Simulation summary

Q: What does DFT-PBEsol give for ordered Na0.5Li0.5Cl0.75Br0.25 (space group #123) (remark: doubtful: the cell and its end members may not have kept one structure)?
A: The E_mix (ref. Li4Cl3Br and Na4Cl3Br, both Pm-3m) is 30.39 meV per atom.

Q: What does hybrid DFT (HSE06) give for ordered Na0.75Li0.25Cl0.75Br0.25 (space group #123) (remark: doubtful: it includes the strain energy of another functional's geometry)?
A: The E_mix (ref. Li4Cl3Br and Na4Cl3Br, both Pm-3m) is 20.67 meV per atom.